{"formula": "(110)-oriented tetragonal Pb3Sn2S3Se2 surface", "sg": "I4mm, No. 107", "case": "film 11.8 angstroms in thickness", "xc": "LDA", "ionization potential [eV]": 4.73}